1. bare W(110) versus amorphous Si3N4 with 4.3 NH2 and 4.3 NH per nm², initial uptake of Mo(CO)6 after the inhibitor butyltrihydroxysilane (100 Pa; a full layer wherever it stays), under 10 Pa of precursor: transition-state theory on r²SCAN+rVV10 (no better than guessing on published processes) (remark: this method missed its lab check on sticking probabilities; first steps on ideal surfaces, not a film's selectivity; one patch of a glass that a learned potential made; the slab has a lower form; this approach missed its lab check on selectivity; uptake on Si3N4 is rough; uptake on W(110) may be too low) orders of magnitude by which uptake on W(110) is faster than on Si3N4 at 150 °C -34.5, orders of magnitude by which uptake on W(110) is faster than on Si3N4 at 250 °C -28.3, orders of magnitude by which uptake on W(110) is faster than on Si3N4 at 350 °C -24.1